Compound & Space group & Theory & Volume [Å^3/atom] \\
\hline
Ag2ZnO4 & Fd-3m & SevenNet-l3i5 (machine-learned potential) & 13.0 \\
ScRuCuSn & F-43m & PET-OMat-S (machine-learned potential) & 16.7 \\
Sr₂Ge₃S₈ & C2/m, monoclinic & HSE06 & 23.1 \\
YAlB2O6 & R-3 & SevenNet-0 (machine-learned potential) & 10.0 \\